Calculated properties

## Cs2SnHgBr6 (R-3), +3.6% biaxial strain in the (0001) plane
HISS results
calculated energy band gap: 1.2 eV

## RbPCl3F (P1, triclinic)
AM05 results
calculated energy band gap: 3.5 eV